First-principles data

formula	space group	method	computed electronic band gap [eV]
Ag₂CuAsS₄	I-4, no. 82	HSE	1.55
Gd₃LuGe₄O₁₄	R-3m, no. 166	HSE	4.84
AlBAs₂	I-42d, no. 122	HSE	1.46
LuBO3	P63/m	PBE0	5.45